DFT results

Compound  Space group  System  Functional  Remark  Result
Mg3Pb3P2TeO14  P321  Ge substituting for P, 1 in 4  SCAN  doubtful: the moment doesn't fit the electron count, so bands are partly filled on this k-mesh  total spin moment m_s of the cell 0.842 μB; highest spin magnetic moment among all atomic sites 0.084 μB
CoRh9Ir2  P4/mmm, No. 123  neutral B_i defect, 48-site supercell  PBEsol  not the ground state; doubtful: two programs disagree under PBEsol  total spin moment m_s of the cell 7.53 μB
Co3Se4O10Cl2  C2/m, No. 12  In_Co defect (site 1 of 2), 1 out of 6  vdW-DF2  doubtful: the cells may be in different spin or electronic states, so their differences needn't come from the stated change  total spin moment m_s of the cell 14 μB
Ba3SiO5  I4/mcm  Cs substituting for Ba (8-fold site), 1 in 12  LDA  doubtful: the moment doesn't fit the electron count, so bands are partly filled on this k-mesh  total spin moment m_s of the cell 0.725 μB; highest spin magnetic moment among all atomic sites 0.251 μB
AgCs2Cl7  C2/m, No. 12  neutral V_Cl defect (4-fold site), 30-site supercell  r2SCAN  -  total spin moment m_s of the cell 1 μB; highest spin magnetic moment among all atomic sites 0.154 μB
Ag3Rb2FrAs2  R-3m, No. 166  Si_As defect, 1 out of 8  PBEsol  -  total spin moment m_s of the cell 0.999 μB; highest spin magnetic moment among all atomic sites 0.133 μB
MnPbNa2Cl6  R3, No. 146  Au_Mn defect, 1 out of 4  PBEsol  doubtful: the moment doesn't fit the electron count, so bands are partly filled on this k-mesh  total spin moment m_s of the cell 14.64 μB; highest spin magnetic moment among all atomic sites 4.366 μB
ZrSn3S8  P3m1  In substituting for Sn (site 1 of 3), 1 in 9  r²SCAN+D3(BJ)  -  total spin moment m_s of the cell 1 μB; highest spin magnetic moment among all atomic sites 0.124 μB
GaIn5P6  C222, No. 21  neutral V_P defect (next to 1 Ga and 3 In), 24-site supercell  DD-r²SCANH  doubtful  total spin moment m_s of the cell 0.000 μB; highest spin magnetic moment among all atomic sites 0.000 μB
NaHF2  Pnnm  Cd substituting for Na, 1 in 8  AM05  -  total spin moment m_s of the cell 1 μB; highest spin magnetic moment among all atomic sites 0.579 μB
Al8PAs5Sb2  Pm, No. 6  neutral Al_i defect, 48-site supercell  PBEsol+D3(BJ)  doubtful  total spin moment m_s of the cell 0.048 μB; highest spin magnetic moment among all atomic sites 0.001 μB
2H-CuScO2  -  Cr_Sc defect, 12.5% Cr substitution  PBEsol+U+SOC  -  total spin moment m_s of the cell 2.999 μB; highest spin magnetic moment among all atomic sites 3.014 μB; magnitude of the largest atomic orbital magnetic moment 0.040 μB
gamma-Ta2Ba4O9  P63/m, No. 176  Ru_Ta defect, 1 out of 4  PBEsol  -  total spin moment m_s of the cell 3 μB; highest spin magnetic moment among all atomic sites 1.513 μB
AlGaN2  P3m1, No. 156  Si_N defect (site 7 of 8), 4.17% Si substitution  PBEsol  doubtful: the moment doesn't fit the electron count, so bands are partly filled on this k-mesh  total spin moment m_s of the cell 0.750 μB; highest spin magnetic moment among all atomic sites 0.137 μB
tetragonal SrHfO3  I4/mcm  Ta substituting for Hf, 25% Ta  WC  doubtful  total spin moment m_s of the cell 0.222 μB; highest spin magnetic moment among all atomic sites 0.159 μB
In4Ga3P2As5  R3m  neutral As vacancy (site 4 of 5), 42-atom cell  r²SCAN+D4  doubtful: the moment doesn't fit the electron count, so bands are partly filled on this k-mesh  total spin moment m_s of the cell 0.875 μB; highest spin magnetic moment among all atomic sites 0.091 μB